Crystal	Symmetry	Theory	Result
BaAl4Sb2O12	I4/m	DFT (r2SCAN)	C11 216 GPa; C12 150 GPa; C13 93.2 GPa; C33 387 GPa; C44 101 GPa; C66 81.2 GPa
Ag2Au2Ge	C2/m	DFT (r2SCAN)	absorptive part of the interband relative permittivity at 3 eV 9.6; absorptive part of the interband relative permittivity at 5 eV 5.2
Na3Np2NbN6	P-1	DFT (r2SCAN)	Np 6d PDOS per atom integrated over occupied states 1.8; occupied Np 6d band center relative to the valence band maximum -3.82 eV; Np 5f PDOS per atom integrated over occupied states 3.8; occupied Np 5f band center relative to the valence band maximum -1.47 eV; Nb 4d PDOS per atom integrated over occupied states 2.9; occupied Nb 4d band center relative to the valence band maximum -3.85 eV
α-MoCl3	C2/m	hybrid DFT (HSE06)	calculated lowest direct bandgap 3.63 eV
La2AgAu3	Imm2, orthorhombic	DFT (r2SCAN)	average QTAIM atomic volume of La 22.9 Å³; average QTAIM atomic volume of Ag 24.4 Å³; average QTAIM atomic volume of Au 27.4 Å³
Rb3Ca2UO6	C2/m, monoclinic	r2SCAN+U	enthalpy of formation -2.80 eV/atom
K3Pd3As2	R-3m, rhombohedral	r2SCAN+rVV10	ρ × λ (worst axis) 40.8 ×10⁻¹⁶ Ω m²
Co2Zn	I4/mmm, tetragonal	DFT (r2SCAN)	reflectivity for light of wavelength 450 nm 53 %; reflectivity for light of wavelength 550 nm 60 %; reflectivity for light of wavelength 633 nm 56 %; reflectivity for light of wavelength 650 nm 57 %
NaEuPd2Sn4	Amm2, orthorhombic	DFT (r2SCAN)	magnitude of the Eu quadrupole coupling constant 169 MHz; max. NQR freq. (Eu) 44.9 MHz
Rb2NaGaBi2	Ibam, orthorhombic	r2SCAN+rVV10	magnitude of the Na quadrupole coupling constant 2.00 MHz; max. NQR freq. (Na) 1.01 MHz; principal component of the electric field gradient at the gallium site 0.75 ×10²¹ V/m²; EFG asymmetry (Ga) 0.42; magnitude of the Ga quadrupole coupling constant 3.11 MHz; max. NQR freq. (Ga) 1.60 MHz
stannite-type Cu2CdSnSe4	-	HSE06+SOC	me* (lightest direction) 0.082 m₀; largest eigenvalue of the electron effective-mass tensor 0.094 m₀; DOS effective mass md* of the conduction band 0.080 m₀; electron effective density of states (Nc) at room temperature 5.7e+17 cm⁻³; effective mass of a hole (m*h) 0.71 m₀; mh* in the lightest direction 0.69 m₀
TaMn4Ru	F-43m, cubic	DFT (r2SCAN)	total magnetic moment per atom 0.18 μB per atom
Cs2WBr2Cl4	I4/mmm, tetragonal	r2SCAN+U+rVV10	average QTAIM atomic volume of Cs 35.9 Å³; average QTAIM atomic volume of W 13.4 Å³; average QTAIM atomic volume of Br 35.7 Å³; average QTAIM atomic volume of Cl 30.8 Å³
C10H14ClMnN5O5	P-1, triclinic	r2SCAN+rVV10	first-neighbor distance r(O–H) 0.97 Å; first-neighbor distance r(C–H) 1.08 Å; shortest N–N distance 1.17 Å; first-neighbor distance r(O–N) 1.31 Å; shortest C–C distance 1.37 Å; first-neighbor distance r(H–Cl) 2.08 Å
AlCr2Se4	Fd-3m, cubic	DFT (r2SCAN)	unscreened Drude plasma frequency ħω_p 2.21 eV; lowest plasmon energy ħω_pl 1.16 eV; width Δ(ħω) of the transparency band above the plasmon 0.26 eV; solar absorptivity of the opaque material 70 %; T_lum (film thickness 10 nm) 57 %; absorptive part ε2 of the interband dielectric function averaged from 800 to 2500 nm 5.6
Ca3NiC4	C2/m, monoclinic	DFT (r2SCAN)	atomic volume 15.4 A^3/atom
MnFeN2	I-42d	DFT (r2SCAN)	reflectivity for light of wavelength 450 nm 42 %; reflectivity for light of wavelength 550 nm 42 %; reflectivity for light of wavelength 633 nm 42 %; reflectivity for light of wavelength 650 nm 41 %
ZrTi2	Cmcm	DFT (r2SCAN)	principal component of the electric field gradient at the zirconium site 6.21 ×10²¹ V/m²; EFG asymmetry (Zr) 0.50; magnitude of the Zr quadrupole coupling constant 26.4 MHz; max. NQR freq. (Zr) 7.60 MHz
half-Heusler VRuSb	-	r2SCAN shifted to the HSE06 gap	α_dir(589 nm) 79 per μm; maximum theoretical PV efficiency for a 0.5-micrometer-thick absorber (direct absorption only) 16.6 %
Zr2NbC3	Pnma	DFT (r2SCAN)	reflectivity for light of wavelength 450 nm 41 %; reflectivity for light of wavelength 550 nm 39 %; reflectivity for light of wavelength 633 nm 35 %; reflectivity for light of wavelength 650 nm 34 %
LiRhI4	C2/m, monoclinic	r2SCAN+rVV10	electron effective mass m* 1.10 m₀
LaIrPH	P4/nmm, tetragonal	DFT (r2SCAN)	DOS at the Fermi level 0.20 per eV per atom
PtAlO2	R-3m, rhombohedral	DFT (r2SCAN)	real relative permittivity (n² − k²) at 633 nm -0.21; imaginary part of the dielectric function at 633 nm 3.5
Na2Co(PO4)F	Pbcn, orthorhombic	r2SCAN+U	⟨q_Bader⟩(Na) 0.89 e; ⟨q_Bader⟩(Co) 1.48 e; ⟨q_Bader⟩(P) 3.87 e; ⟨q_Bader⟩(O) -1.58 e; ⟨q_Bader⟩(F) -0.83 e